DFT results

formula  space group  theory  remark  heat of formation [eV/atom]
Sc2In2BN5  R3m, No. 160  PET-OMAD-S (machine-learned potential)  -  -0.42
Cu2HgPbSe2Te2  C2, No. 5  hybrid DFT (HSE06)  doubtful: it includes the strain energy of another functional's geometry  -0.24
C15 LaFe2  Fd-3m  SevenNet-l3i5 (machine-learned potential)  -  0.03
Fe4Ni3Mn  Pmmm, No. 47  hybrid DFT (HSE06)  doubtful: it relaxed to a cell whose proportions differ from the given one's by over 8%  -0.10
C6H4F8N2O6  P-1, No. 2  DFT (r2SCAN)  doubtful: it includes the strain energy of another functional's geometry  -0.86
CdGeTeO6  P-31c, No. 163  MS0  doubtful: it includes the strain energy of another functional's geometry  -1.44
ordered Si0.5Sn0.25Ge0.25  C2/m, No. 12  DFT (PBEsol)  doubtful: a label or description may not fit the structure that was computed  0.62
PuAs  Fm-3m, No. 225  DFT (r2SCAN)  -  -1.47
Cd5PbS5Te  P3m1, No. 156  DFT (PBEsol)  -  -0.49
ZrNi2Si  P63/mmc  SCAN  doubtful: it includes the strain energy of another functional's geometry  -0.80
Na6O2ClBr  Cmmm, No. 65  hybrid DFT (HSE06)  -  -1.48
Ti2NbB4  Immm, No. 71  DFT (LDA)  -  -0.96
ordered AlTe0.5Se0.5  P63mc, No. 186  rev-vdW-DF2  -  -0.53
Ga4AlBP4Sb2  Cm, No. 8  DFT (PBEsol)  -  -0.21
PbSnS2  Amm2  PET-OMAD-S (machine-learned potential)  doubtful: it includes the strain energy of another functional's geometry  -0.51
TaTi2S4Se2  P3m1, No. 156  HSE06+D3(BJ)  doubtful: it includes the strain energy of another functional's geometry  -1.21
HfNbRuNi  P4mm, No. 99  DFT (PBEsol)  -  -0.35
RbLiHgSe2  I-4m2, No. 119  SevenNet-0 (machine-learned potential)  -  -0.87
TaCu5  Cmmm, No. 65  DFT (r2SCAN)  -  0.16
Zr3SSe3Te2  P3m1  rev-vdW-DF2  -  -1.26
Ta3WTi2C6  P-3m1, No. 164  PET-OMAD-S (machine-learned potential)  -  -0.67
VCo3  Pm-3m, No. 221  MS-B86bl  -  -0.18
PbGeAs2  I-42d, No. 122  DFT (LDA)  -  0.13
LiZn2SbSe4  I-42m, No. 121  DFT (LDA)  doubtful: it includes the strain energy of another functional's geometry  -0.51
CdAg3  C2/m, No. 12  PET-OMAD-S (machine-learned potential)  -  -0.05
Ti2AuAg  I4/mmm, No. 139  DFT (LDA)  doubtful: it includes the strain energy of another functional's geometry  -0.19
Ba4YSbO8  Cmmm  DFT (r2SCAN)  -  -2.97
ScZr4TiSn4  P4/m, No. 83  DFT (PBEsol)  -  -0.54
TiV3S5Te3  P3m1, No. 156  MACE-MPA-0 (machine-learned potential)  doubtful: it includes the strain energy of another functional's geometry  -0.71
Mg4Pd3Au  R-3m, No. 166  optB86b-vdW  doubtful: it includes the strain energy of another functional's geometry  -0.69
YLuAl2O6  P-3m1, No. 164  SCAN  -  -3.62
CsPo  Pbam, No. 55  hybrid DFT (HSE06)  -  -0.88